r²SCAN+rVV10 run on film of cubic VH2(111) on hexagonal Sc5Ge3(0001) finished: interfacial work of separation = 2.03 J m-2, closest atomic contact across the interface = 2.11 Å, contact potential difference Φ(film) − Φ(substrate) = 0.301 eV